Calculated properties

Crystal & Symmetry & System & Functional & Remark & Result \\
\hline
α-Al$_{2}$O$_{3}$ & R$\bar{3}$c, No. 167 & substitutional Ca on the Al site ($\mathrm{Ca_{Al}}$), net spin 1 μB at charge 0 and 0 μB at charge -1 & HISS & the carrier changes its orbital on the way; such barriers missed their lab check, and real ones can be far lower & ΔE$_{b}$ for h⁺ capture (Marcus), initial charge state -1 0.01 eV \\
alpha-quartz SiO2 & P3221 & Zr on Si's site, net spin 0 μB at charge 0 and 1 μB at charge -1 & HSE06 & the same atoms are lower as another defect; from an extrapolated curve; such barriers missed their lab check, and real ones can be far lower & Marcus activation energy for electron capture by the defect in charge state 0 0.26 eV \\
beta-Ga$_{2}$O$_{3}$ & C2/m, No. 12 & substitutional As on the O site ($\mathrm{As_{O}}$), on the O site with 4 Ga neighbours at a mean 2.01 Å, net spin 0 μB at charge +3 and 1 μB at charge +2, in a metastable form at charge +2 & r2SCAN & it has rearranged away from the named sites; one charge is never the lowest (negative U); the host also self-traps holes; from an extrapolated curve; such barriers missed their lab check, and real ones can be far lower & ΔE$_{b}$ for h⁺ capture (Marcus), initial charge state +2 0.13 eV \\
Si & - & In-B pair ($\mathrm{In_{Si}}$–$\mathrm{B_{Si}}$), net spin 0 μB at charge 0 and 1 μB at charge -1 & DD-r²SCAN & the spin is unsure; such barriers missed their lab check, and real ones can be far lower & Marcus activation energy for electron capture by the defect in charge state 0 1.87 eV; ΔE$_{b}$ for h⁺ capture (Marcus), initial charge state -1 0.03 eV \\
beta-Si$_{3}$N$_{4}$ & - & vacancy-Mg pair ($\mathrm{V_{N}}$–$\mathrm{Mg_{Si}}$), on the N site with 3 Si neighbours at a mean 1.73 Å, net spin 0 μB at charge +1 and 1 μB at charge 0 & r2SCAN & a lower electronic state was found; one charge is never the lowest (negative U); the carrier changes its orbital on the way; such barriers missed their lab check, and real ones can be far lower & Marcus activation energy for electron capture by the defect in charge state +1 0.73 eV; height of the crossing point above the initial-state minimum in the configuration coordinate diagram, hole capture at q = 0 0.10 eV; ΔE$_{b}$ for h⁺ capture (Marcus), initial charge state 0 0.11 eV \\
m-HfO$_{2}$ & - & H at an interstitial site ($\mathrm{H_{i}}$), net spin 1 μB at charge 0 and 0 μB at charge -1 & HSE06 & one charge is never the lowest (negative U); the host also self-traps holes; such barriers missed their lab check, and real ones can be far lower & ΔE$_{b}$ for h⁺ capture (Marcus), initial charge state -1 0.10 eV \\
4H-SiC & P63mc & interstitial Rh, net spin 2 μB at charge +1 and 1 μB at charge 0, in a metastable form at charge +1 & DD-r²SCAN & the carrier changes its orbital on the way; such barriers missed their lab check, and real ones can be far lower & ΔE$_{b}$ for h⁺ capture (Marcus), initial charge state 0 0.06 eV \\
wurtzite GaN & P63mc & interstitial Mo, net spin 3 μB at charge +3 and 2 μB at charge +2 & HSE06 & such barriers missed their lab check, and real ones can be far lower & Marcus activation energy for electron capture by the defect in charge state +3 0.32 eV; height of the crossing point above the initial-state minimum in the configuration coordinate diagram, hole capture at q = +2 0.28 eV; ΔE$_{b}$ for h⁺ capture (Marcus), initial charge state +2 0.25 eV \\
AlN & - & substitutional Ni on the Al site ($\mathrm{Ni_{Al}}$), net spin 2 μB at charge -1 and 1 μB at charge -2 & r2SCAN & such barriers missed their lab check, and real ones can be far lower & Marcus activation energy for electron capture by the defect in charge state -1 0.00 eV \\
bixbyite In2O3 & Ia-3 & S on O's site, net spin 1 μB at charge +1 and 0 μB at charge 0 & HSE06 & one charge is never the lowest (negative U); the host also self-traps holes; such barriers missed their lab check, and real ones can be far lower & ΔE$_{b}$ for h⁺ capture (Marcus), initial charge state 0 0.00 eV \\
hexagonal La$_{2}$O$_{3}$ & - & substitutional Mn on the La site ($\mathrm{Mn_{La}}$), net spin 2 μB at charge +2 and 3 μB at charge +1 & HISS & one charge is never the lowest (negative U); the carrier changes its orbital on the way; the host also self-traps holes; such barriers missed their lab check, and real ones can be far lower & ΔE$_{b}$ for h⁺ capture (Marcus), initial charge state +1 0.00 eV \\
zinc-blende SiGe & F-43m & Co on Si's site, an ordered alloy, net spin 1 μB at charge 0 and 2 μB at charge -1 & DD-r²SCAN & may be a broken-symmetry spin state; the carrier changes its orbital on the way; such barriers missed their lab check, and real ones can be far lower & Marcus activation energy for electron capture by the defect in charge state 0 1.75 eV \\
hafnon (HfSiO$_{4}$) & - & H at an interstitial site ($\mathrm{H_{i}}$), net spin 1 μB at charge 0 and 0 μB at charge -1 & DD-r²SCAN & one charge is never the lowest (negative U); one vibration describes it poorly; such barriers missed their lab check, and real ones can be far lower & Marcus activation energy for electron capture by the defect in charge state 0 0.34 eV; height of the crossing point above the initial-state minimum in the configuration coordinate diagram, hole capture at q = -1 1.34 eV; ΔE$_{b}$ for h⁺ capture (Marcus), initial charge state -1 0.31 eV \\
InP & - & substitutional Ga on the P site ($\mathrm{Ga_{P}}$), net spin 2 μB at charge +2 and 3 μB at charge +1 & r2SCAN & one charge is never the lowest (negative U); the same atoms are lower as another defect; the spin is unsure; one charge would lose its carrier to a band; from an extrapolated curve; such barriers missed their lab check, and real ones can be far lower & Marcus activation energy for electron capture by the defect in charge state +2 2.22 eV; ΔE$_{b}$ for h⁺ capture (Marcus), initial charge state +1 0.15 eV \\
sinoite (Si$_{2}$N$_{2}$O) & - & N vacancy ($\mathrm{V_{N}}$), net spin 0 μB at charge +3 and 1 μB at charge +2 & DD-r²SCAN & the same atoms are lower as another defect; one charge is never the lowest (negative U); one vibration describes it poorly; such barriers missed their lab check, and real ones can be far lower & Marcus activation energy for electron capture by the defect in charge state +3 1.49 eV; height of the crossing point above the initial-state minimum in the configuration coordinate diagram, hole capture at q = +2 0.07 eV; ΔE$_{b}$ for h⁺ capture (Marcus), initial charge state +2 0.09 eV \\
monoclinic ZrO$_{2}$ & P2$_{1}$/c, No. 14 & F at an interstitial site ($\mathrm{F_{i}}$), net spin 1 μB at charge 0 and 0 μB at charge -1, in a metastable form at charge -1 & DD-r²SCAN & the host also self-traps holes; such barriers missed their lab check, and real ones can be far lower & ΔE$_{b}$ for h⁺ capture (Marcus), initial charge state -1 0.02 eV \\